We ran HSE06 on YSc2In3Te6 (C2/m) and found that its theoretical largest Eg near the Fermi energy is 0.243 eV and its theoretical ε(lowest unoccupied) − ε(highest occupied) is 0.243 eV.
We ran HISS on an ultrathin sheet of monoclinic Ta₂Mo₃S₅Se₅ (Cm) (1 layer) and found that its density of states within about 0.2 eV of the Fermi energy is 0.265 states/eV per atom.
When a neutral vacant lanthanum site in cubic LaAg₄Sn (F4̄3m) (24-atom cell) is calculated with r2SCAN, the mean outward relaxation of the nearest neighbours around the defect is -0.085 angstrom and the max. displacement of host atoms is 0.176 angstrom.
When the (112̄0) facet of hexagonal Sr₂Zn₂GeSn (P6̄m2) (4.5 Å film) is calculated with r2SCAN+rVV10, the γ_surf is 0.95 J m⁻².